Computed values

Formula & Space group & Method & Remark & Result \\
\hline
Hf4IrAu & P4/mmm & PBEsol & without LO-TO splitting & highest phonon wavenumber at q = 0 (without LO–TO splitting) 174 cm⁻¹ \\
cubic Pt$_4$Al$_3$GaGe$_4$ & P-43m & PBEsol & - & heat of formation -0.62 eV per atom \\